Simulation summary

| Formula | Symmetry | Method | Remark | Result | observed |
|---|---|---|---|---|---|
| infinite-layer NdNiO2 | - | HSE06 | 4f moments left out | highest Ni on-site moment magnitude within atom-centered spheres 1.20 Bohr magnetons | - |
| NiPt8 | I4/mmm, tetragonal | r2SCAN | - | plasma frequency 6.33 eV; rms Fermi velocity ⟨v_F²⟩^(1/2) 4.71 ×10⁵ m/s; ρ_0λ product 6.58 ×10⁻¹⁶ Ω m²; minimum plasma frequency 6.24 eV; largest intraband plasma frequency 6.52 eV; ρ × λ (best axis) 6.28 ×10⁻¹⁶ Ω m² | - |
| BaIn4Ge2 | P42/mnm | r2SCAN | - | average Bader volume of Ba 29.1 Å3; average Bader volume of In 26.1 Å3; average Bader volume of Ge 28.0 Å3 | - |
| Cs2TcCl4F2 | C2/m, monoclinic | r²SCAN+rVV10 shifted to the HSE06 gap | - | long-wavelength limit of the optical refractive index n_∞ 1.78; ε_inf 3.17; refractive index at 589 nm 1.82; birefringence Δn at long wavelengths 0.157; birefringence (λ = 589 nm) 0.186; Abbe number 25 | - |
| Cu2HgSnS4 | I-42m, tetragonal | r2SCAN | - | bulk modulus 71 GPa | - |
| CuTi(PO4)2 | P1, triclinic | r²SCAN+U | - | average Bader volume of Cu 10.0 Å3; average Bader volume of Ti 6.8 Å3; average Bader volume of P 2.8 Å3; average Bader volume of O 15.0 Å3 | - |
| Li2NpO4 | Imma, orthorhombic | r²SCAN shifted to the HSE06 gap | - | photon energy at which the direct absorption coefficient reaches 1 μm⁻¹ 4.26 eV; calculated energy difference ΔE (absorption onset minus band gap) 0.80 eV; photon energy at which the direct absorption coefficient reaches 10 μm⁻¹ 4.88 eV; optical absorption coefficient for vertical transitions at a wavelength of 589 nm 0.00 per μm; η_max of an ideal 0.5 μm thick solar cell (direct transitions only) 0.3 % | - |
| SiO2 | C2/c, monoclinic | r2SCAN | - | effective electron mass in the b direction 0.56 m_e; effective electron mass at 16° to the a direction 0.57 m_e; m_e* (16° from c*) 0.59 m_e | SiO2 (amorphous): electron mass 0.5 m_e (film, tunnelling effective mass, thermally grown thin oxide, Fowler-Nordheim tunnelling) |